Calculated properties

With r²SCAN, we obtain for an O atom (bonded to 3 Ga and 1 Zn at 1.84 to 2.27 Å) in low-density a-InGaZnO4 model with ρ = 5.24 g·cm⁻³ (melt-quench model no. 6, without defects) (remark: such values missed their lab check; a learned potential made the glass) a NQCC C_Q for ¹⁷O of -2.51 MHz and a quadrupolar asymmetry parameter η_Q of 0.28.